Calculated properties

When the titanium vanadium oxide TiVO4 [I-4m2, tetragonal] (Imm2 before geometry optimization) is calculated with HSE06, the magnetic moment per atom is 0.17 μ_B/atom.
When the magnesium zinc oxide Mg3Zn2O5 [C2/m, monoclinic] (under biaxial strain of +1.6% in the (001) plane) is calculated with PBE+D4, the strain energy is 4.421 meV/atom and the ⟨σ∥⟩ (tension positive) is 4.198 GPa.